Calculated properties

Mn2PbO6 (P-31m), (11-20) facet, 9.8 Å film | HSE06 (remark: not the ground state) | mean density of states in a window of roughly ±0.2 eV centred on EF 0.145 states/eV per atom | spin polarization near the Fermi level 50.96 % | maximum spin magnetic moment on a single atom 2.633 μ_B
Ni2SnSe3 (P-3m1), (0001) facet, 10.1 Å film | PBEsol | mean density of states in a window of roughly ±0.2 eV centred on EF 0.627 states/eV per atom
AgZrHfMg, (110)-oriented film, about 9 Å thick | r²SCAN | mean density of states in a window of roughly ±0.2 eV centred on EF 0.843 states/eV per atom
IrBa2O6 (Fm-3m) | v2-sregTM | mean density of states in a window of roughly ±0.2 eV centred on EF 0.624 states/eV per atom
Hf2NbGa (P4/mmm), (110) surface, 4.9 Å film | PBEsol | mean density of states in a window of roughly ±0.2 eV centred on EF 1.171 states/eV per atom
CuRu2NbTa2, (110)-oriented film, about 8 Å thick, with Ni for the outermost Ru | PBEsol | mean density of states in a window of roughly ±0.2 eV centred on EF 0.919 states/eV per atom
Au4GeBi2 (P2_1/m), (110) facet, 9.0 Å film | mTASK | mean density of states in a window of roughly ±0.2 eV centred on EF 0.261 states/eV per atom
Al3PdRh2Zr3 (P-62m), (10-10) facet, 12.3 Å film | TASK | mean density of states in a window of roughly ±0.2 eV centred on EF 0.578 states/eV per atom